Simulation summary

HSE06 run on PON [P2221] finished: calculated minimum vertical gap between the valence and conduction bands = 7.09 eV